Computed values

- Pd5Ni [P-3m1]: WC electronic density of states near the Fermi level (within about 0.2 eV) 1.736 states/eV per atom, spin polarization around the Fermi energy -44.77 %, maximum site-projected spin moment 0.949 μ_B
- (110) rock-salt TiN surface [Fm-3m], 6.0 Å thick film: DFT-LDA electronic density of states near the Fermi level (within about 0.2 eV) 0.556 states/eV per atom
- LiIrGa2 [Fm-3m], (110) surface, 8.5 Å film: DFT-LDA electronic density of states near the Fermi level (within about 0.2 eV) 0.398 states/eV per atom
- (100) collapsed tetragonal CaFe₂As₂ surface, 3.9 Å thick film: optB88-vdW (remark: doubtful) electronic density of states near the Fermi level (within about 0.2 eV) 1.074 states/eV per atom
- 4Hc-TaSe₂, nanosheet, layer count 2: r2SCAN meta-GGA electronic density of states near the Fermi level (within about 0.2 eV) 0.754 states/eV per atom
- 3R-NbS2 [R3m]: rev-vdW-DF2 electronic density of states near the Fermi level (within about 0.2 eV) 0.885 states/eV per atom, Fermi velocity averaged over the Fermi surface 2.351 10⁵ m/s
- (110) TiCrN₂ surface [P4/mmm], 6.3 Å thick film: DFT (PBE) electronic density of states near the Fermi level (within about 0.2 eV) 0.343 states/eV per atom, spin polarization around the Fermi energy 25.05 %, maximum site-projected spin moment 2.521 μ_B
- (110) CoNiSi₄ surface [I4₁/amd], 3.8 Å thick film: DFT (PBEsol) electronic density of states near the Fermi level (within about 0.2 eV) 0.500 states/eV per atom
- (001) SbTe₂I surface [Pmma], 11.3 Å thick film: r2SCAN meta-GGA electronic density of states near the Fermi level (within about 0.2 eV) 0.174 states/eV per atom
- tetrataenite (NiFe): DFT-LDA electronic density of states near the Fermi level (within about 0.2 eV) 0.704 states/eV per atom, Fermi velocity averaged over the Fermi surface 4.063 10⁵ m/s, spin polarization around the Fermi energy -31.83 %, maximum site-projected spin moment 2.524 μ_B; vs measured: Fe0.5Ni0.5 (alloy, Fm-3m): ordered moment 2.54 μB (single crystal, for Fe, 300 K, disordered, neutron scattering)
- (11-20) NbSiC₂ surface [R3m], 8.0 Å thick film: r²SCAN+rVV10 electronic density of states near the Fermi level (within about 0.2 eV) 0.249 states/eV per atom
- (100) CeNi₂Ge₂ surface [I4/mmm], 8.2 Å thick film: DFT (PBEsol) electronic density of states near the Fermi level (within about 0.2 eV) 1.619 states/eV per atom, spin polarization around the Fermi energy 47.89 %, maximum site-projected spin moment 0.665 μ_B